First-principles data

We ran MACE-MPA-0 (machine-learned potential) on Fe5Pt3 (I-4m2) and found that its shear modulus (Hill average) is 60.94 GPa, its Young's modulus (Hill average) is 164.7 GPa, its elastic constant C11 is 216.1 GPa, its elastic constant C12 is 178.1 GPa, its elastic constant C13 is 154.9 GPa and its elastic constant C33 is 255.7 GPa.

We ran PET-OMat-S (machine-learned potential) on InCuNi₂ (P4/mmm) and found that its shear modulus (Hill average) is 62.18 GPa, its Young's modulus (Hill average) is 162.7 GPa, its elastic constant C11 is 206.9 GPa, its elastic constant C12 is 97.42 GPa, its elastic constant C13 is 119.8 GPa and its elastic constant C33 is 186.7 GPa.

We ran PET-OMat-S (machine-learned potential) on LiSr2AgP2 (Amm2) and found that its shear modulus (Hill average) is 35.83 GPa, its Young's modulus (Hill average) is 86.29 GPa, its highest zone-centre vibration of the computed cell is 431.1 cm⁻¹, its energy relative to the P-6m2 order is -0.152 meV/atom, its Poisson's ratio (Hill average) is 0.204 and its longitudinal speed of sound in a polycrystal is 4.777 km/s.

We ran MACE-MPA-0 (machine-learned potential) on BiAu₂Sr₂ (Cmmm) and found that its shear modulus (Hill average) is 14.86 GPa, its Young's modulus (Hill average) is 39.24 GPa, its Poisson's ratio (Hill average) is 0.320, its longitudinal speed of sound in a polycrystal is 2.523 km/s, its transverse speed of sound in a polycrystal is 1.297 km/s and its elastic Debye temperature is 140.3 K.

When AlCr₇ (I4/mmm) is calculated with SevenNet-0 (machine-learned potential), the shear modulus (Hill average) is 26.66 GPa, the Young's modulus (Hill average) is 76.03 GPa, the elastic constant C11 is 245.3 GPa, the elastic constant C12 is 206.1 GPa, the elastic constant C13 is 142.2 GPa and the elastic constant C33 is 163.5 GPa.

We ran PET-OMAD-S (machine-learned potential) on Ge₂CuS₃ (P3̄m1) and found that its shear modulus (Hill average) is 23.79 GPa, its Young's modulus (Hill average) is 65.42 GPa, its elastic constant C11 is 122.4 GPa, its elastic constant C12 is 71.75 GPa, its elastic constant C13 is 69.10 GPa and its elastic constant C33 is 122.1 GPa.

As measured, Ar (Fm-3m) has a shear modulus of 1 GPa (solid, 76.8 K, Hill average of single-crystal elastic constants), a Young's modulus of 3.5 GPa (solid, 0 K), a C11 of 4.24 GPa (fcc, 10 K), a C12 of 2.39 GPa (fcc, 10 K), a C44 of 1.12 GPa (solid, single crystal, 82.3 K, Brillouin scattering) and a Poisson's ratio of 0.27 (solid, 60 K, sonic). We ran PET-OMAD-S+D3(BJ) (machine-learned potential) on fcc argon and found that its shear modulus (Hill average) is 1.84 GPa, its Young's modulus (Hill average) is 4.08 GPa, its elastic constant C11 is 3.28 GPa, its elastic constant C12 is 0.95 GPa, its elastic constant C44 is 2.50 GPa and its Poisson's ratio (Hill average) is 0.107.

We ran PET-OMAD-S (machine-learned potential) on ZrPbN₂ (R3̄m) (fixed CaZrN₂ cell) and found that its shear modulus (Hill average) is 104.2 GPa, its Young's modulus (Hill average) is 273.5 GPa, its elastic constant C11 is 379.6 GPa, its elastic constant C12 is 157.5 GPa, its elastic constant C13 is 186.5 GPa and its elastic constant C33 is 368.4 GPa.

We ran DFT (PBEsol) on InMoO₄ (Cmmm) and found that its shear modulus (Hill average) is 79.63 GPa, its Young's modulus (Hill average) is 210.6 GPa, its largest spin moment on one atom is 0.869 μB, its Poisson's ratio (Hill average) is 0.323, its longitudinal speed of sound in a polycrystal is 6.935 km/s and its transverse speed of sound in a polycrystal is 3.549 km/s.

We ran DFT (PBEsol) on Ga₃Al₅Rh₈ (R3) and found that its shear modulus (Hill average) is 82.50 GPa, its Young's modulus (Hill average) is 217.0 GPa, its energy relative to the P1 order with 58% unlike pairs is -0.430 meV/atom, its Poisson's ratio (Hill average) is 0.315, its longitudinal speed of sound in a polycrystal is 5.883 km/s and its transverse speed of sound in a polycrystal is 3.056 km/s.

We ran MACE-MPA-0 (machine-learned potential) on Sn₄CaSr (P2/m) and found that its shear modulus (Hill average) is 17.05 GPa, its Young's modulus (Hill average) is 44.15 GPa, its Poisson's ratio (Hill average) is 0.294, its longitudinal speed of sound in a polycrystal is 3.308 km/s, its transverse speed of sound in a polycrystal is 1.786 km/s and its elastic Debye temperature is 188.6 K.

When RhPt5Ni4 (P4/mmm) is calculated with MACE-MPA-0 (machine-learned potential), the shear modulus (Hill average) is 87.07 GPa, the Young's modulus (Hill average) is 231.6 GPa, the elastic constant C11 is 361.8 GPa, the elastic constant C12 is 143.8 GPa, the elastic constant C13 is 188.5 GPa and the elastic constant C33 is 282.2 GPa.